Simulation summary

We ran r²SCAN on glassy Fe-B-Co-P (5 at.% B, 5 at.% Co and 5 at.% P, balance Fe) (remark: a learned potential made the glass; some cells are partly ordered) and found that its harmonic heat capacity at 100 K is 0.244 J/g·K, its harmonic heat capacity at 150 K is 0.334 J/g·K, its harmonic heat capacity at 200 K is 0.382 J/g·K, its harmonic heat capacity at 250 K is 0.410 J/g·K, its harmonic heat capacity at 300 K is 0.427 J/g·K and its harmonic heat capacity at 400 K is 0.445 J/g·K. When hafnium tantalum strontium oxide glass (Hf0.52Ta0.38Sr0.1O2.09) is calculated with r2SCAN with HSE06's shift (remark: a learned potential made the glass), the calculated optical band gap (Tauc) is 4.942 eV and the refractive index n at λ = 633 nm is 2.058. When SiAlON glass (35.3 at.% Si, 4.4 at.% Al, 26.5 at.% O and 33.8 at.% N) is calculated with r2SCAN+rVV10 (remark: a learned potential made the glass), the minimum thermal conductivity at 300 K (Cahill-Pohl model) is 1.5 W/(m·K), the Cahill minimum lattice thermal conductivity κ_min at high temperature is 2.0 W/(m·K), the longitudinal sound speed c_L is 8.68 km s⁻¹ and the shear wave speed is 5.02 km s⁻¹. We ran r2SCAN with HSE06's shift on amorphous Sb50Ge6Te28S16 (remark: a learned potential made the glass; this method failed a lab check: Tauc gap, between like materials) and found that its calculated optical band gap (Tauc) is 0.607 eV.